Computed values

| Crystal | Case | Functional | Remark | ¹¹⁵In nuclear quadrupole coupling constant (C_Q) [MHz] | Electric-field-gradient (EFG) asymmetry η |
|---|---|---|---|---|---|
| amorphous-phase InGaZnO4 | In atom (with a share of the trapped electrons; neighbours O at 2.13, 2.13, 2.15 and 2.34 Å; nearest metal In at 2.92 Å; 5.3 Å from the defect) at interstitial H (charge -1; as a hydroxyl; nearest metals Zn at 2.4 Å, Ga at 2.6 Å, In at 2.6 Å, In at 2.9 Å and Zn at 3.2 Å) | LAK on r²SCAN geometries | such values missed their lab check, which had only other elements; a learned potential made the glass; it may ionize in a larger cell; metals trap two of the electrons, and in HSE06 such forms are almost never as stable as charge +1; includes a lasting rearrangement of the glass | -141 | 0.40 |